First-principles data

DFT-r2SCAN run on scandium oxide Sc3O4 (Cmcm) finished: E_f = -3.62 eV atom⁻¹
DFT-HSE06 run on calcium magnesium vanadium oxide Ca4Mg5V6O24 (I4122) finished: E_f = -2.81 eV atom⁻¹
DFT-r2SCAN run on Ti4Ge2N3 (P63/mmc) finished: E_f = -1.39 eV atom⁻¹
r2SCAN+rVV10 run on silver sulfide AgS2 (Pa-3) finished: E_f = -0.09 eV atom⁻¹
r2SCAN+U run on CuMn2GaO6 (C2/c) finished: E_f = -1.71 eV atom⁻¹
DFT-r2SCAN run on barium tungsten nitride BaW3N6 (P-62m) finished: E_f = -0.43 eV atom⁻¹
DFT-r2SCAN run on Mg3In2Si3O12 (Ia-3d) finished: E_f = -2.66 eV atom⁻¹
DFT-r2SCAN run on magnesium zirconium nitride MgZr3N4 (I4/mmm) finished: E_f = -1.80 eV atom⁻¹
DFT-PBEsol run on MgAs2O6 (P-31m) finished: E_f = -1.70 eV atom⁻¹
DFT-r2SCAN run on rhenium cobalt phosphide ReCoP (Pnma) finished: E_f = -0.30 eV atom⁻¹
DFT-r2SCAN run on zinc rhodium titanium oxide Zn3Rh2TiO8 (C2/m) finished: E_f = -1.75 eV atom⁻¹
DFT-r2SCAN run on lithium zinc gallium oxide LiZn2GaO4 (Pmn21) finished: E_f = -1.93 eV atom⁻¹
DFT-r2SCAN run on ErHfN2 (R-3m) finished: E_f = -2.05 eV atom⁻¹
DFT-r2SCAN run on titanium niobium gallium germanide Ti3NbGaGe7 (Pmm2) finished: E_f = -0.39 eV atom⁻¹
HSEsol run on Ag7BeZnIn23As16Se16 (P1) finished: E_f = -0.44 eV atom⁻¹
DFT-r2SCAN run on Mn8TaSi7N16 (I-4) finished: E_f = -0.99 eV atom⁻¹
r2SCAN+rVV10 run on calcium zinc antimonide Ca2ZnSb2 (I-42d) finished: E_f = -0.96 eV atom⁻¹
DFT-r2SCAN run on lithium gallium niobium oxide Li7GaNb8O16 (P-3m1) finished: E_f = -2.45 eV atom⁻¹
DFT-r2SCAN run on Sr9Y2Bi2Se9 (C2/m) finished: E_f = -2.09 eV atom⁻¹
r2SCAN+rVV10 run on Si2O3Cl2 (R-3) finished: E_f = -2.47 eV atom⁻¹
DFT-r2SCAN run on Sr2Mg2ON2 (R-3m) finished: E_f = -1.47 eV atom⁻¹
DFT-r2SCAN run on iron gold silicide Fe6Au2Si (I4/mmm) finished: E_f = -0.04 eV atom⁻¹
DFT-r2SCAN run on monoclinic AlNbO4 (C2/m) finished: E_f = -3.09 eV atom⁻¹
DFT-r2SCAN run on GeSi (P-3m1) finished: E_f = 0.03 eV atom⁻¹
DFT-r2SCAN run on AgPHSF (P21/c) finished: E_f = -0.76 eV atom⁻¹
DFT-r2SCAN run on Co2Pt3 intermetallic (I4/mmm) finished: E_f = -0.14 eV atom⁻¹
DFT-r2SCAN run on Na2Nb6C3O6 (P63/mcm) finished: E_f = -1.84 eV atom⁻¹
r2SCAN+rVV10 run on sodium beryllium antimonide NaBeSb (P63/mmc) finished: E_f = -0.29 eV atom⁻¹
r2SCAN+U run on NiFe5O9 (P-1) finished: E_f = -1.54 eV atom⁻¹
DFT-r2SCAN run on Zr4CN3 (Pm-3m) finished: E_f = -1.74 eV atom⁻¹
DFT-r2SCAN run on Li2Cu8Mg2As4S13 (I222) finished: E_f = -0.58 eV atom⁻¹
r2SCAN+U run on V2(PO4)3 (R-3) finished: E_f = -2.41 eV atom⁻¹